Computed values

[DFT (r2SCAN)] Sr₇CoRh₂ (space group Cmc2₁, orthorhombic): elastic shear modulus = 12 GPa, E = 30 GPa
[DFT (r2SCAN)] Ag₂OF (space group C2/m, monoclinic): mass density = 7.45 g/cm3, energy above the convex hull of competing phases = 17 meV per atom, atomisation energy per atom = 3.01 eV atom⁻¹, DOS at E_F = 0.36 per eV per atom
[hybrid DFT (HSE06)] trirutile Al₂TeO₆: computed minimum direct energy gap = 4.41 eV, mass density = 5.35 g/cm3, energy above the convex hull of competing phases = -124 meV per atom
[r2SCAN+rVV10] Hg₂OS (space group P1, triclinic): E_form = -0.55 eV atom⁻¹